{"compound": "monoclinic Cu₂AsO₄Cl", "space_group": "P2₁/m, no. 11", "method": "DFT-r2SCAN", "enthalpy of formation [eV/atom]": -0.98}